Calculated properties

Crystal, Symmetry, Case, Functional, Remark, Result
Ti4Ru5Ge (110), P4/mmm, 8.6 Å slab, rev-vdW-DF2, -, work function Φ 4.70 eV
Ga6N4PAs, P3m1, -, DFT (r2SCAN), -, lattice constant a 3.427 Å; c-axis length 16.99 Å
YRu2Ge2, I4/mmm, -, hybrid DFT (HSE06), -, theoretical band gap E_g 0.00 eV
CaMg2S3 (010), Immm, 8.1 Å slab, hybrid DFT (HSE06), -, electron affinity (EA) 1.73 eV
ordered Cs0.5Na2.5Bi, P3m1, -, revPBE0, -, theoretical largest spacing between adjacent energy levels near the Fermi level 0.948 eV; theoretical electronic gap between occupied and empty levels 0.948 eV
Ti2Al (10-10), P-62m, 17.3 Å slab, DFT (r2SCAN), -, theoretical band gap E_g 0.00 eV
Mn2GeI6, -, "Mn_Ge (q = 0) center in a sheet, 36-atom supercell", hybrid DFT (HSE06), not the ground state, electron affinity (EA) 2.99 eV
SrMg3SnN4, Cm, -, DFT (PBEsol), -, Hill shear modulus 49.10 GPa; polycrystalline Young's modulus (Hill) 126.9 GPa; Poisson's ratio (Hill) 0.293; longitudinal acoustic velocity (polycrystalline average) 6.173 km/s; S-wave velocity of the polycrystalline material 3.342 km/s